First-principles data

According to rev-vdW-DF2, tetragonal Co3SSe2 (P4/nmm) (remark: doubtful) has an electronic density of states near the Fermi level (within about 0.4 eV) of 0.974 states/eV per atom and a spin polarisation near the Fermi level of 13.78 %.

At the DFT (PBEsol) level, an isolated sheet of BiIn2SbTe6 (-1% uniaxial strain along the shortest lattice vector) (remark: doubtful) shows a CBM depth below vacuum of 5.09 eV.

According to HSE06 hybrid DFT, ScCu2InO4 (P-3m1) (-2% uniaxial strain along [1-100]) has a calculated E_g^dir of 2.895 eV.

As measured, unstrained Ta2O5 (phase not stated) has a band gap of 3.9 eV. According to HSE06@PBE, B-tantalum pentoxide (+2.4% (001) biaxial strain, out-of-plane dimension fixed) has a calculated bandgap of 4.79 eV.

When CdTe (F-43m) is measured, the shear modulus is 14 GPa (polycrystal, 298 K). When CdTe (cubic, F-43m) is measured, the Young's modulus is 36.52 GPa. At the DFT-LDA level, rock-salt CdTe (Fm-3m) shows an electronic density of states near the Fermi level (within about 0.2 eV) of 0.445 states/eV per atom, a Fermi-surface average of v_F of 6.110 10⁵ m/s, a Hill shear modulus of 23.90 GPa, a Young's modulus (Voigt–Reuss–Hill average) of 63.60 GPa, a c11 of 113.6 GPa and a c12 of 36.82 GPa.

At the DFT (PBEsol) level, Ti3WIrCu5 (Amm2) (at 4 GPa) shows an electronic density of states near the Fermi level (within about 0.2 eV) of 0.676 states/eV per atom.

At the MACE-MPA-0 (machine-learned potential) level, rhombohedral MoReS2Se2 (R3m) (remark: doubtful: it includes the strain energy of another functional's geometry) shows a ΔH_f of -0.44 eV/atom.

According to SevenNet-0 (machine-learned potential), rhombohedral lithium tantalum niobium oxide (Li2TaNbO6) (R3) has a ΔH_f of -2.63 eV/atom.